AlIn3Te4 (space group Pm-3m) by r²SCAN => mean density of states in a window of roughly ±0.4 eV centred on EF 0.388 states/eV per atom, ω_max(Γ) of the simulation cell 125.2 1/cm, mixing energy relative to InTe and AlTe in the Fm-3m structure 27.44 meV atom⁻¹
BaAuSn3 (space group I4mm) by vdW-DF3-opt2 => mean density of states in a window of roughly ±0.4 eV centred on EF 0.322 states/eV per atom
tetragonal FeRh3Ga2 (space group P4/mmm, no. 123) by r²SCAN => mean density of states in a window of roughly ±0.4 eV centred on EF 0.435 states/eV per atom, spin polarization around the Fermi energy -43.07 %, ω_max(Γ) of the simulation cell 264.1 1/cm, maximum site-projected spin moment 3.431 Bohr magnetons
orthorhombic PtPd2Ga (space group Fmmm, no. 69) by r2SCAN+SOC => mean density of states in a window of roughly ±0.4 eV centred on EF 0.527 states/eV per atom